Computed values

Ba$_{2}$ZrPdO$_{6}$ (space group Fm$\bar{3}$m); MACE-MPA-0 (machine-learned potential); ΔH$_{f}$: -2.4 eV per atom
NiCu$_{3}$ (space group Pmm2); RPA@r²SCAN; ΔH$_{f}$: 0.0 eV per atom
WCoCu (space group I4mm); r²SCAN+rVV10; ΔH$_{f}$: 0.4 eV per atom
SbBiTe$_{3}$ (space group C2/m); r²SCAN+D3(BJ); ΔH$_{f}$: -0.2 eV per atom
Nb$_{4}$W (space group I4/m); HSE06 hybrid DFT; ΔH$_{f}$: 0.0 eV per atom
Ta$_{3}$Ru$_{3}$AgAl (space group Pmm2); r2SCAN meta-GGA; ΔH$_{f}$: -0.1 eV per atom
Ta3MoC4 (space group Pm-3m); r2SCAN meta-GGA; ΔH$_{f}$: -0.5 eV per atom
Ag$_{8}$Ga (space group I4/mmm); AM05 (remark: doubtful: it includes the strain energy of another functional's geometry); ΔH$_{f}$: 0.0 eV per atom
CrAu4Mg3 (space group I4/mmm); DFT (PBEsol) (remark: not the ground state); ΔH$_{f}$: -0.4 eV per atom
Ba$_{2}$Ag$_{4}$InGe$_{3}$ (space group P$\bar{4}$m2); r²SCAN+rVV10+SOC; ΔH$_{f}$: -0.3 eV per atom
Cd4ZnS3Te2 (space group Cm); DFT (PBEsol); ΔH$_{f}$: -0.5 eV per atom
RuCu$_{2}$Al$_{4}$ (space group Cmmm); DFT (PBEsol); ΔH$_{f}$: -0.4 eV per atom